crystal, method, "r_max(C–H), adsorbate-internal bonds [Å]", Co–Cl bond length in the adsorbate [Å]
Co(CH3)Cl adsorbed on Al/Co-terminated CoAl(110), rev-vdW-DF2, 1.19, 2.15